Calculated properties

r²SCAN run on atom of ruthenium in place of titanium at the coherent boundary between the (001) face of C54 TiSi2 and the O-terminated (0001) face of α-quartz SiO2, lowest-energy site, 0.59 nm² per solute atom, 1:1 surface-cell supercell match, 0.1° in-plane twist, strain of -2.9% and -3.4% applied to SiO2, a < b < c (remark: an idealized interface, with no sites tried inside the SiO2) finished: nearest Si neighbour distance from the Ru solute = 2.38 angstrom, nearest O neighbour distance from the Ru solute = 2.58 angstrom, nearest Ti neighbour distance from the Ru solute = 3.05 angstrom, QTAIM charge of the Ru solute = -0.76 e, ruthenium solute atomic volume from Voronoi analysis = 13.6 Å³